Computed values

Al-site Zn near the a-Al₂O₃/a-InGaZnO₄ interface, 5.0 Å into the amorphous Al2O3 from interface 1, at a site bonded to 5 O by HSE06 hybrid DFT (remark: one site in one model; this method missed its lab check) -> Fermi-contact term A_iso for O-17, atom of highest spin density, q = 0 -53.8 MHz